First-principles data

At the r2SCAN molecular dynamics level, the recoil ejection of AlF from the surface of (111) surface of aluminum, initially bare, with 7.3 fluorine atoms added per square nanometer (AlF incl. shared ligands, outward surface-normal recoil of 5.364 eV (one trajectory), 7 Al-Al and 1 F-Al surface bonds, Al 4.69 Å below the top atom, 0.83 nm² cell, 0 K) shows a magnetisation integrated within the AlF group's atomic spheres at t = 12.7 fs of 0.00 μ_B, a magnetisation integrated within the AlF group's atomic spheres at t = 23.1 fs of 0.00 μ_B, a magnetisation integrated within the AlF group's atomic spheres at t = 37.01 fs of 0.00 μ_B, a magnetisation integrated within the AlF group's atomic spheres at t = 53.89 fs of 0.00 μ_B, a magnetisation integrated within the AlF group's atomic spheres at t = 74.13 fs of 0.00 μ_B and a magnetisation integrated within the AlF group's atomic spheres at t = 97.78 fs of 0.00 μ_B.